{"formula": "Cd2Hg6SSeTe6", "sg": "Pm", "xc": "Stillinger-Weber (force field)", "bulk modulus [GPa]": 45}
{"formula": "InGa5Te6", "sg": "Cm", "xc": "r2SCAN+D3(BJ)", "volume [Å³ per atom]": 31.4}
{"formula": "WMoSi4", "sg": "C2/m", "xc": "RPBE", "remark": "doubtful: it includes the strain energy of another functional's geometry", "formation energy [eV per atom]": -0.36}
{"formula": "Au5Ag", "sg": "C2/m", "case": "(110)-oriented surface, 10.9 Å film", "xc": "GGA-PBE", "work function [eV]": 4.90}
{"formula": "BiCu", "sg": "P63/mmc", "case": "neutral Bi vacancy, 32-atom cell, Bi-rich", "xc": "GGA-PBEsol", "remark": "doubtful: it includes the strain energy of another functional's geometry", "formation energy [eV]": 1.59}
{"formula": "InAu3O2", "sg": "Pmma", "xc": "r²SCAN", "volume [Å³ per atom]": 19.3}
{"formula": "Nb3CN2", "sg": "Amm2", "case": "neutral C vacancy defect, 30-atom cell, from the pure elements", "xc": "r²SCAN", "formation energy [eV]": 1.68}
{"formula": "HfMoN2", "sg": "P-6m2", "case": "(11-20)-oriented surface, 8.9 Å film", "xc": "LDA", "work function [eV]": 3.91}
{"formula": "zircon gadolinium vanadate", "case": "(110)-oriented surface, 10.3 Å film", "xc": "LAK", "ionization potential [eV]": 7.79}
{"formula": "YAlO3 (yttrium orthoaluminate)", "sg": "R-3c", "expt.": "YAlO3 (Pnma): static permittivity = 16 (300 K, at 10 GHz)", "xc": "LDA", "static dielectric constant": 40.1}
{"formula": "Mg2Hg2Se2TeS", "sg": "Pm", "xc": "GGA-PBE", "volume [Å³ per atom]": 29.3}
{"formula": "HfSiO4", "sg": "I41/amd", "case": "(110) surface, 9.3 Å film", "xc": "HSE06@PBE", "ionization potential [eV]": 9.18}
{"formula": "Pt10TlInAsP", "sg": "Pmm2", "xc": "GGA-PBEsol", "density [g/cm³]": 17.60, "mean distance to the nearest neighbour [Å]": 2.548, "lattice constant a [Å]": 3.981, "lattice constant b [Å]": 7.063, "lattice constant c [Å]": 7.971, "mean distance from Tl to its 12 nearest neighbours [Å]": 2.873}
{"formula": "InGaS2", "sg": "P-6m2", "case": "neutral In vacancy defect, 32-atom cell", "xc": "PBE+D3(BJ)", "mean outward shift of the defect site's first shell of neighbours [Å]": -0.780, "largest shift of a host atom [Å]": 1.344}
{"formula": "thortveitite-type lutetium pyrosilicate", "case": "(110)-oriented surface, 10.7 Å film", "xc": "GGA-PBE", "mean distance to the nearest neighbour [Å]": 1.742, "distance between the film's outermost nuclei [Å]": 9.627, "shortest distance between two atoms [Å]": 1.628}
{"formula": "rocksalt tantalum carbide", "sg": "Fm-3m", "xc": "GGA-PBEsol", "density of states within about 0.2 eV of the Fermi level [states/eV per atom]": 0.321, "mean Fermi velocity [10⁵ m/s]": 9.427}